According to HSE06 hybrid DFT, PSb3Sr6 in #14 has a computed energy band gap of 1.41 eV.